DFT results

At the optB88-vdW level, tetragonal Pt2SiTi3 (P4/mmm, #123) shows a formation energy from the elements of -0.8 eV/atom. At the r2SCAN meta-GGA level, orthorhombic CuTa (Pmmn, #59) shows a formation energy from the elements of 0.1 eV/atom.